First-principles data

formula; space group; system; functional; remark; result
β-silicon nitride; -; Si on the N site, on the N site with 3 Si neighbours at a mean 1.74 Å, net spin 1 μB at charge 0 and 0 μB at charge -1, in a metastable form at charge 0; DD-r2SCAN; "one charge is never the lowest (negative U); such barriers missed their lab check, and real ones can be far lower"; "Marcus-theory energy barrier to electron capture, initial charge 0 1.61 eV; Marcus activation energy for hole capture by the defect in charge state -1 0.99 eV"
amorphous InGaZnO4 with a low mass density of 5.24 g cm⁻³; -; O atom (bonded to 2 In and 1 Ga at 1.85 to 2.08 Å), defect-free, quenched sample 6; r2SCAN with semicore states; "such values missed their lab check; a learned potential made the glass"; ¹⁷O quadrupolar coupling constant C_Q 4.49 MHz
V_In + H near the interface of a-Al2O3 on a-In3GaZn2O8; -; 2.3 Å into the amorphous In3GaZn2O8 from interface 1; hybrid DFT (HSE06); "one site in one model; includes a wider rearrangement of the stack; the passivant doesn't stay bonded at the defect; its depth differs with its charge; not checked against measurements"; energy required to remove the H atom to a free atom, with the Fermi level at the VBM of amorphous In3GaZn2O8 4.86 eV
Al2O3(0001) (α phase, clean surface); -; N atom (bonded to 2 C and Zr) of intact adsorbed ZrCp(NMe2)3, coverage 0.73 per nm²; r2SCAN ΔSCF on r2SCAN+rVV10 geometries; "not checked against measurements; partly dissociated, with a bond stretched by over 18%; at best metastable, as a reacted form is lower"; "N 1s core-level shift relative to N bonded to 2 C and Zr in gas-phase ZrCp(NMe2)3 -0.06 eV; initial-state part of the N 1s shift (relative to N bonded to 2 C and Zr in gaseous ZrCp(NMe2)3) 0.81 eV; final-state (screening) part of the N 1s shift (relative to N bonded to 2 C and Zr in gaseous ZrCp(NMe2)3) -0.87 eV"
anatase TiO2 with 2 Sb for Ti and 2 N for O in 8 formula units; -; lowest arrangement found, stress-free, space group Pmm2, the ideal anatase cell's axes a ≤ b, single domain at 0 K and fixed strain; DFT (LDA); "the same calculation in r2SCAN+rVV10 missed its lab check; functionals disagree on whether it's polar; the cell is polar, so this may be a frozen ferroelectric's response"; "large-signal εr (E ∥ b, ±1 MV/cm) 60.0; b-axis polarization induced by an electric field of 1 MV/cm 5.22 μC/cm²; energy stored per unit volume in a 1 MV/cm field parallel to b 2.41 J/cm³"
bare monoclinic HfO2(001); -; "C atom (in CH3O; bonded to 3 H and O) of reacted MeOH (split into CH3O (on Hf) and H (on O)), coverage 0.95 per nm²"; r2SCAN ΔSCF on r2SCAN+rVV10 geometries; "its lab check passed, but had no case like this; the surface is metastable, as it has a lower form; other products may be lower"; C 1s BE (vs. E_vac of the adsorbate-free surface, one-point calibration to experiment) 291.78 eV
reaction of GeCl4 with SiHCl3 to form GeCl3SiCl3 and HCl in the gas phase; -; -; ωB97M-V//ωB97X-D3(BJ); not checked against measurements; enthalpy barrier at 298 K with respect to the free reactants on the singlet potential energy surface 271.1 kJ/mol
(2×2)-O/Ru(0001) (0.25 ML, hcp hollow); -; "surface Ru atom (bonded to 9 Ru, and to I and Hf of the adsorbate; 1.1 Å below the adsorbate-free surface's top heavy atom; one of 2 alike) beside intact adsorbed HfI4, coverage 0.99 per nm²"; RPBE ΔSCF on r2SCAN+rVV10 geometries; "its lab check passed, but had no case like this; partly dissociated, with a bond stretched by over 18%; a bond of the surface opens"; "Fermi-referenced Ru 3d5/2 XPS binding energy calibrated to a single measured peak 279.73 eV; Ru 3d5/2 BE shift from the substrate signal -0.26 eV"
rutile TiO2 with 1 Hf for Ti in 8 formula units; -; (110) film at 0% biaxial strain, space group C2/m, the ideal rutile cell's axes a ≤ b; DFT (LDA); "the same calculation in PBEsol on the r2SCAN+rVV10 structure missed its lab check; for one orientation of the dopants"; "high-frequency dielectric constant along a 6.90; high-frequency dielectric constant along b 6.90; electronic (ion-clamped) permittivity along c 8.19"
free-standing (100) slab of antipolar orthorhombic (Pbca) Hf0.5Zr0.5O2 with 6 cation layers; -; indexed on a 10.0 × 5.2 × 5.1 Å cell, Hf and Zr in alternate planes, with 2 × (O replaced by 2 F) on each face per 27 Å² cell; r2SCAN+rVV10; not checked against measurements; "surface relaxation of the metal-layer spacing d_1,2 compared with the bulk crystal (first layer outermost, mean of both surfaces) 10.1 %; surface relaxation of the metal-layer spacing d_2,3 compared with the bulk crystal (first layer outermost, mean of both surfaces) -1.0 %; surface relaxation of the metal-layer spacing d_3,4 compared with the bulk crystal (first layer outermost, mean of both surfaces) 1.7 %"
diamond cubic Si; Fd-3m; C on Si's site next to interstitial H, in its lowest form at each charge; DD-r2SCAN; -; "acceptor ionization energy (-/0) 1.06 eV; pressure coefficient of the (0/-1) transition level relative to the valence band maximum -12 meV/GPa; d[EC − ε(0/-1)]/dP -5 meV/GPa"
diffusion of the Co self-interstitial along the coincidence interface of B20 CoSi(001) with two sheets of graphene; -; matched at 4:15 surface cells, rotated by 15°, graphene strained by 0.8% and -3%; RPBE+D4; "the same calculation in r2SCAN missed its lab check; an idealized interface; its dispersion energy is unsure; not relaxed in its magnetic state; the interface was relaxed in a higher electronic state"; energy change on moving the defect from bulk CoSi to the boundary (negative if energetically favourable) -4.35 eV